Crystal, Case, Theory, Remark, Result
"Mo(110), with half a layer of O in threefold hollows (2×1)", "one impact of a neutral 15 eV Ar atom, incident along the normal, aimed at a point 0.1 Å from the highest Mo atom, on a line that passes 1.77 Å from O 1.1 Å above the top and 1.78 Å from O 1.1 Å above the top, slab at 0 K, at the moment of the greatest force on the projectile", r²SCAN, "not checked against measurements; one trajectory, not a mean", P.E. w.r.t. the resting slab and a non-interacting projectile 10.47 eV
the gas-phase protolysis Sc(Me-amd)3 + HI → Sc(Me-amd)2I + HMe-amd, "HMe-amd: N,N'-dimethylacetamidine, Me-amd: N,N'-dimethylacetamidinate", PBE0-D3(BJ)//ωB97X-D3(BJ), the same calculation in ωB97M-V missed its lab check on transition metals' reaction enthalpies, molar reaction enthalpy ΔrH at T = 298 K -50.5 kJ/mol